Within hybrid DFT (HSE06), the (100) surface of BaCuO2(O2) in P-1 (ending in O over O and O, from the bulk band edges) is found to have an electron affinity of 3.53 eV.